| Crystal | Case | Functional | Remark | Relative energy with respect to the bulk rutile phase (P42/mnm) [meV per cation] |
|---|---|---|---|---|
| free-standing α-PbO2-type (Pbcn) TiO2(001) slab with 2 cation layers | clean slab, indexed to a 4.5 × 5.5 × 4.9 Å bulk cell | PBEsol on r²SCAN+rVV10 geometries | not checked against measurements; the film left that phase as it relaxed, and what it became depends on the search; these methods wrongly put other TiO2 phases below rutile | 609.4 |